First-principles data

Q: What does r2SCAN meta-GGA give for W2Pd4CdAu [R-3m] (2 + 2 superlattice)?
A: The computed band gap is 0.0 eV.

Q: What does HSE06+D3(BJ) give for trigonal tin ditelluride [P3̄m1]?
A: The computed band gap is 0.0 eV.

Task: estimate the LAK result for a sheet of InGaSSe2 (two layers, turned 180°, Se over Ga).
Answer: computed band gap 0.0 eV

Q: What does BLYP give for CoCuNiSi3 [R3m]?
A: The computed band gap is 0.0 eV.

Task: estimate the HSE06 hybrid DFT result for TiPt4 [R-3m].
Answer: computed band gap 0.0 eV

Q: What does r2SCAN meta-GGA give for Pb3SnS4 [Pmm2]?
A: The computed band gap is 0.6 eV.

Q: What does GGA-PBEsol give for monoclinic HfZrZnN [C2/m] (2 + 2 superlattice)?
A: The computed band gap is 0.0 eV.

Q: What does HSE06 hybrid DFT give for tetragonal AgCuCdSnSe₄ [I4̄]?
A: The computed band gap is 0.6 eV.

Task: estimate the TASK result for SnSiO4 [Cmmm].
Answer: computed band gap 4.0 eV

Task: estimate the HSE06 hybrid DFT result for tetragonal MgAs₂ [I4₁22].
Answer: computed band gap 1.5 eV

Q: What does GGA-PBEsol give for orthorhombic Ta₅Mn [Cmmm]?
A: The computed band gap is 0.0 eV.

Task: estimate the r2SCAN+SOC result for rhombohedral V₂Ru₃Ir₃ [R3̄m] (1 + 1 superlattice).
Answer: computed band gap 0.0 eV

Q: What does LMBJ give for trigonal SrCaMgH₆ [P3m1] (1 + 1 superlattice)?
A: The computed band gap is 3.8 eV.

Task: estimate the PBEsol+DMFT result for orthorhombic BaCo₂GaAs [Cmme] (2 + 2 superlattice).
Answer: computed band gap 0.0 eV

Task: estimate the DFT-LDA result for cubic Ti₃Sn [Pm3̄n].
Answer: computed band gap 0.0 eV

Q: What does r2SCAN meta-GGA give for tetragonal AuAlSn [P4₂/mmc] (1 + 1 superlattice)?
A: The computed band gap is 0.0 eV.

Task: estimate the GGA-PBEsol result for V3Mo3RhGa [R-3] (2 + 2 superlattice).
Answer: computed band gap 0.0 eV

Q: What does DFT-LDA give for a 2D sheet of ordered GeSe₀.₅Te₀.₅?
A: The computed band gap is 0.6 eV.

Task: estimate the rev-vdW-DF2 result for tetragonal samarium oxybromide [P4/nmm].
Answer: computed band gap 0.0 eV

Q: What does HSEsol give for cubic barium zirconate?
A: The computed band gap is 4.6 eV.
Experiment gives BaZrO3 (Pm-3m) a band gap of 5.3 eV (cubic perovskite).

Q: What does HSE06 hybrid DFT give for tetragonal Zr₂Ti₂IrCu [P4/mmm] (1 + 1 superlattice)?
A: The computed band gap is 0.0 eV.

Task: estimate the r2SCAN meta-GGA result for Cu3Ag3Sn2 [P21/m] (2 + 2 superlattice).
Answer: computed band gap 0.0 eV

Q: What does v2-sregTM give for Pt2AuZn [P4/mmm]?
A: The computed band gap is 0.0 eV.

Task: estimate the HSE06 hybrid DFT result for hexagonal PbMgSeTe [P6₃mc].
Answer: computed band gap 1.7 eV

Q: What does GW (G₀W₀@r2SCAN) give for tetragonal Ga₃P₂As [I4̄m2]?
A: The computed band gap is 2.0 eV.

Task: estimate the GGA-PBEsol result for hexagonal NbMoC₂ [P6₃/mmc].
Answer: computed band gap 0.0 eV

Task: estimate the WC result for orthorhombic VPdPt [Pmmn] (2 + 2 superlattice).
Answer: computed band gap 0.0 eV

Task: estimate the r2SCAN meta-GGA result for tetragonal LiLa₂AuO₂S₂ [P4̄m2].
Answer: computed band gap 1.8 eV

Task: estimate the HSE06 hybrid DFT result for tetragonal CoInSn [P4/nbm] (2 + 2 superlattice).
Answer: computed band gap 0.0 eV

Q: What does GGA-PBEsol give for trigonal TiNbIr₂SiGe [P3m1] (1 + 1 superlattice)?
A: The computed band gap is 0.0 eV.

Task: estimate the LDA (VWN) result for 1T-niobium disulfide.
Answer: computed band gap 0.0 eV
As measured, NbS2 (phase not stated) has a band gap of 0 eV (a metal, no gap).

Task: estimate the HSE06 hybrid DFT result for monoclinic MgZn₃Hg₂S₂Se₄ [Cm].
Answer: computed band gap 1.5 eV